Simulation summary

| crystal | method | remark | formation energy when neutral (from O2 gas, bcc Mo and solid Se) [eV] |
|---|---|---|---|
| vacancy of Mo beside O on Se's site in free-standing monolayer 2H-MoSe2 | r²SCAN+rVV10 | not checked against measurements | 4.24 |